First-principles data

SiH3(NMe2) adsorbed on AlN(0001), with three F for every four top Al atoms (1.00 intact molecules per nm²) was studied in r2SCAN+rVV10 (remark: not checked against measurements; the slab has an unscreened polarization field; a bond of the surface opens), where its adsorption energy (negative if bound) equals -2.20 eV.
Within r2SCAN+rVV10//rev-vdW-DF2, RhCp(CO)2 adsorbed on Rh(211) precovered with 7.9 O per nm² (supercell area of 1.78 nm²) (remark: the same calculation in rev-vdW-DF2 missed its lab check on clean surfaces; the layer rearranges into a higher form than its reference, and a lower one may exist; an adsorbate's ring lies on the surface, and has nearly left its metal; the slab's lower magnetic state isn't used) is found to have an adsorption energy (negative if bound) of -2.85 eV.
Within RPBE//rev-vdW-DF2, SiCl₃F* on Si-terminated HfSi(210) (cell axes b < c < a) (remark: the same calculation in rev-vdW-DF2 missed its lab check) is found to have an adsorption energy (negative if bound) of 0.18 eV and a formation energy (against HF(g), SiH4(g), HCl(g) and H2(g)) of -3.04 eV.
Within r2SCAN+rVV10, BMe3 adsorbed on bare monoclinic ZrO2(-111) (0.75 intact molecules per nm²) (remark: not checked against measurements) is found to have an adsorption energy (negative if bound) of -1.39 eV.
clean C54-TiSi₂(001) with adsorbed H₂Se (0.64 intact molecules per nm²) was studied in r2SCAN+rVV10 (remark: not checked against measurements; the thin slab distorts; the surface is metastable, as it has a lower form; at best metastable, as a reacted form is lower in r2SCAN+rVV10), where its adsorption energy (negative if bound) equals -0.93 eV.
H2O adsorbed on Ir(111) precovered with 2.9 PF3 per nm² (1.03 nm² cell) was studied in RPBE//rev-vdW-DF2 (remark: the same calculation in rev-vdW-DF2 missed its lab check on clean surfaces), where its adsorption energy (negative if bound) equals -0.09 eV and its change in adsorption energy from the clean surface (positive if weaker) equals -0.01 eV.
Within optB88-vdW//rev-vdW-DF2, H₂ adsorbed on (CH₃)₃CN-precovered Mo(321) with 3.0 (CH₃)₃CN per nm² (supercell area of 1.67 nm²) (remark: the same calculation in rev-vdW-DF2 missed its lab check on clean surfaces; the layer rearranges into a higher form than its reference, and a lower one may exist; an adsorbed state may be short-lived; it may split as it lands; the layer has a lower arrangement that the search missed; the search may have missed a lower arrangement of the layer) is found to have an adsorption energy (negative if bound) of -0.16 eV.
Within ωB97M-V//r2SCAN+rVV10, AlEt3 adsorbed on hydroxylated bixbyite Y2O3(111), with 3.1 bridging OH per nm² (0.52 intact molecules per nm²) (remark: not checked against measurements; counts from the monomer, though the vapour can be largely dimers) is found to have an adsorption energy (negative if bound) of -2.94 eV.